Computed values

Task: estimate the DFT-PBEsol result for tantalum nitride (TaN) [P-6m2, No. 187] (WC structure, sheared on the (11-20) plane in the [0001] direction, all other stresses zero) (remark: past the first instability in r2SCAN).
Answer: true shear stress (at 17.5% shear strain) 34.1 GPa, true shear stress (at 21% shear strain) 36.2 GPa, true shear stress (at 23% shear strain) 36.7 GPa, true shear stress (at 24.5% shear strain) 36.5 GPa, true shear stress (at 26.2% shear strain) 35.4 GPa and true shear stress (at 28% shear strain) 33.4 GPa

Task: estimate the DFT (r2SCAN) result for a Ga atom (bonded to 4 O; to 5 O without the defect; 2.28 Å from the defect) at an O vacancy (charge +2; the missing O was bonded to 1 In, 2 Ga and 1 Zn; nearest metals Zn at 2.2 Å, Ga at 2.3 Å, Ga at 2.4 Å, In at 2.5 Å and Zn at 3.4 Å) in amorphous 3:1:2 indium-gallium-zinc oxide (remark: not checked against measurements; a learned potential made the glass; without the cell's charged background, about 0.2 eV higher per unit of positive charge; with the core hole its sign may differ).
Answer: initial-state Ga 1s binding-energy shift (relative to its element's mean in the defect-free film) 0.38 eV and initial-state Ga 1s binding-energy shift (relative to the same atom without the defect) 0.30 eV

Q: What does LC-ωPBE-D3(BJ)/SMD//B3LYP-D4 give for the aqueous cleavage of the Zr-O bond of Zr(OSiH3)2(OH)-OSiH3 (a cluster model of a silicate of Zr) by HF with H3O⁺ (3 further explicit waters, etchant at 1 mol/L, its parts already together, a second alternative to the lowest path found, a path on which the metal first binds the new group) (remark: this method missed its lab check; the vibrations don't confirm a saddle; the metal has fewer neighbors than in many solids, so may react far more easily than its film; the metal may hold too few waters; ωB97M-V's barriers on metals are below measured ones; forms with a further bridge, which can be much lower, were left out)?
A: The Gibbs energy barrier at 25 °C (largest rise from the reactants or any minimum reached first) is 46.7 kJ/mol.

Q: What does DFT (r2SCAN) give for Y migration by the vacancy mechanism in Ni2Al3 [P-3m1] (on Ni's site, paired with a vacancy of Ni)?
A: The magnetic moment of Y (at the transition state) is 0 μB, the relaxation volume (at the transition state) is 10.6 Å³, the shortest Y-Al distance (at the transition state) is 2.84 Å and the shortest Y-Ni distance (at the transition state) is 2.86 Å.

Q: What does optB88-vdW//rev-vdW-DF2 give for H loss from cyclo[CCHCHCHCHCH]* to the surface, giving cyclo[CCCHCHCHCH]* + H*, on Rh(100) (remark: not checked against measurements)?
A: The reaction energy (each species adsorbed separately) is -0.08 eV.

Task: estimate the r2SCAN+rVV10 result for a parallel-aligned GaSe homobilayer halfway along the AbbA BccB to AbbA CaaC switching pathway (P = 8 GPa along the layer normal, ABC notation starting at the bottom, uppercase for anion sites) (remark: not checked against measurements).
Answer: energy (enthalpy) relative to AbbA BccB stacking 79.51 meV per unit cell and interlayer spacing between the facing atomic planes 2.737 Å

Task: estimate the LAK on r2SCAN geometries result for an O atom (bonded to 3 In at 2.07 to 2.09 Å) in amorphous indium gallium oxide with an atomic In:Ga ratio of 2:1 (pristine, quenched model 6) (remark: such values missed their lab check; a learned potential made the glass).
Answer: quadrupole coupling C_Q of ¹⁷O 4.08 MHz

Task: estimate the r2SCAN ΔSCF on r2SCAN+rVV10 geometries result for a C atom (bonded to 3 H and Hf) of intact adsorbed HfCp2Me2 on hydroxylated monoclinic HfO2(-111), with 2.3 terminal OH and 2.3 bridging OH per nm² (coverage 0.76 per nm²) (remark: its lab check passed, but had no case like this).
Answer: core-level C 1s binding energy (from the vacuum level of the adsorbate-free surface, calibrated to one measured line) 288.30 eV

Q: What does harmonic transition-state theory on optB88-vdW//rev-vdW-DF2 give for the reaction SiH2I2* → SiH2I* + I* on Ni/Si-terminated NiSi(111) precovered with 1.9 (EtCp) per nm² (1.54 nm² cell) (remark: the same calculation in rev-vdW-DF2 missed its lab check on clean surfaces' barriers)?
A: The log10 of the forward rate constant in s⁻¹ (200 °C) is 12.2, the log10 of the forward rate constant in s⁻¹ (300 °C) is 12.2, the log10 of the forward rate constant in s⁻¹ (400 °C) is 12.2, the log10 of the backward rate constant in s⁻¹ (300 °C, per site at unit coverages) is -0.9 and the log10 of the reaction probability per collision from the gas (300 °C, if the layer doesn't block it) is 0.0.

Q: What does r2SCAN on r2SCAN+rVV10 geometries give for intact adsorbed SiCl4 on AlN(10-10), with one NH2 on each top Al and one H on each top N (coverage 1.08 per nm²)?
A: The shift of the vacuum level by the adsorbate (relative to the adsorbate-free surface) is 2.50 eV.

Task: estimate the harmonic transition-state theory on optB88-vdW//rev-vdW-DF2 result for the surface reaction SiH3Cl* → SiH3* + Cl* over Si-terminated CoSi2(111) with a preadsorbed Cl density of 9.9 per nm² (periodic surface cell of 1.12 square nanometres) (remark: the same calculation in rev-vdW-DF2 missed its lab check on clean surfaces' barriers; the layer has a lower arrangement that the search missed; the saddle has no imaginary mode on a rigid slab; the layer rearranges into a higher form than its reference, and a lower one may exist; may include a further rebuilding of the surface; DFT didn't follow the whole path).
Answer: log10 of the reaction probability per collision from the gas (300 °C, if the layer doesn't block it) -38.0

Task: estimate the DFT (r2SCAN) result for Sc-doped GaN (P63mc, 6.25% of Ga sites substituted, 2.7×10²¹ cm⁻³) (non-SOC calculation, ordered array of neutral impurities, host at its undoped r2SCAN lattice constants) (remark: not checked against measurements).
Answer: mean energy of the Sc d level in the conduction band (above the valence band edge) 5.20 eV, bottom of the Sc d level in the conduction band (above the valence band edge) 4.52 eV, top of the Sc d level in the conduction band (above the valence band edge) 6.85 eV, filling of the Sc d level in the conduction band 0.0 % and share on Sc of the Sc d level in the conduction band 50 %